{"compound": "C12H10N6", "space_group": "P-1", "method": "r²SCAN+rVV10", "H–N nearest-neighbor distance [angstrom]": 1.02, "C–H nearest-neighbor distance [angstrom]": 1.08, "C–N nearest-neighbor distance [angstrom]": 1.28}
{"compound": "TmYO2(CN2)", "space_group": "P3m1", "method": "DFT-r2SCAN", "C–N nearest-neighbor distance [angstrom]": 1.22, "Tm–O nearest-neighbor distance [angstrom]": 2.19, "Y–O nearest-neighbor distance [angstrom]": 2.21}
{"compound": "Th2OsSi3", "space_group": "Fmmm", "method": "DFT-r2SCAN", "Os–Si nearest-neighbor distance [angstrom]": 2.37, "Si–Si nearest-neighbor distance [angstrom]": 2.37, "Th–Os nearest-neighbor distance [angstrom]": 3.12, "Th–Si nearest-neighbor distance [angstrom]": 3.17}
{"compound": "Ni14IrCu", "space_group": "Amm2", "method": "DFT-r2SCAN", "Ni–Ni nearest-neighbor distance [angstrom]": 2.46, "Ni–Cu nearest-neighbor distance [angstrom]": 2.48, "Ni–Ir nearest-neighbor distance [angstrom]": 2.49}
{"compound": "Ca3AgC", "space_group": "P-1", "method": "DFT-r2SCAN", "C–C nearest-neighbor distance [angstrom]": 1.29, "Ca–C nearest-neighbor distance [angstrom]": 2.46, "Ca–Ag nearest-neighbor distance [angstrom]": 3.03}
{"compound": "Ba3Sr2In3", "space_group": "Immm", "method": "DFT-r2SCAN", "Sr–In nearest-neighbor distance [angstrom]": 3.45, "Ba–In nearest-neighbor distance [angstrom]": 3.64}
{"compound": "Sc4SnSbO", "space_group": "Cmcm", "method": "DFT-r2SCAN", "Sc–O nearest-neighbor distance [angstrom]": 2.12, "Sc–Sn nearest-neighbor distance [angstrom]": 2.94, "Sc–Sb nearest-neighbor distance [angstrom]": 2.95}
{"compound": "BaUNi2As2", "space_group": "P-3m1", "method": "DFT-r2SCAN", "Ni–As nearest-neighbor distance [angstrom]": 2.40, "U–Ni nearest-neighbor distance [angstrom]": 2.87, "Ba–As nearest-neighbor distance [angstrom]": 3.34}
{"compound": "SrAuSn4", "space_group": "Cmcm", "method": "DFT-r2SCAN", "Au–Sn nearest-neighbor distance [angstrom]": 2.77, "Sn–Sn nearest-neighbor distance [angstrom]": 3.15, "Sr–Sn nearest-neighbor distance [angstrom]": 3.45}
{"compound": "Ta3Nb", "space_group": "P4/mmm", "method": "DFT-r2SCAN", "Ta–Nb nearest-neighbor distance [angstrom]": 2.86, "Ta–Ta nearest-neighbor distance [angstrom]": 2.86}
{"compound": "PdCuAuZn", "space_group": "F-43m", "method": "DFT-r2SCAN", "Au–Zn nearest-neighbor distance [angstrom]": 2.64, "Cu–Au nearest-neighbor distance [angstrom]": 2.64, "Pd–Cu nearest-neighbor distance [angstrom]": 2.64}
{"compound": "KAgTeCl6", "space_group": "P312", "method": "r²SCAN+rVV10", "Te–Cl nearest-neighbor distance [angstrom]": 2.56, "Ag–Cl nearest-neighbor distance [angstrom]": 2.73, "K–Cl nearest-neighbor distance [angstrom]": 3.09}
{"compound": "C12H10O4S2", "space_group": "P-1", "method": "r²SCAN+rVV10", "C–H nearest-neighbor distance [angstrom]": 1.08, "C–O nearest-neighbor distance [angstrom]": 1.22, "C–C nearest-neighbor distance [angstrom]": 1.38, "C–S nearest-neighbor distance [angstrom]": 1.72}
{"compound": "Ba3PdCu", "space_group": "P21/m", "method": "DFT-r2SCAN", "Cu–Cu nearest-neighbor distance [angstrom]": 2.48, "Ba–Cu nearest-neighbor distance [angstrom]": 3.21, "Ba–Pd nearest-neighbor distance [angstrom]": 3.26}
{"compound": "SrLaAu2", "space_group": "P4/mmm", "method": "DFT-r2SCAN", "La–Au nearest-neighbor distance [angstrom]": 3.27, "Sr–Au nearest-neighbor distance [angstrom]": 3.27}
{"compound": "NaCa2ReO6", "space_group": "P21/c", "method": "DFT-r2SCAN", "Re–O nearest-neighbor distance [angstrom]": 1.87, "Na–O nearest-neighbor distance [angstrom]": 2.28, "Ca–O nearest-neighbor distance [angstrom]": 2.30}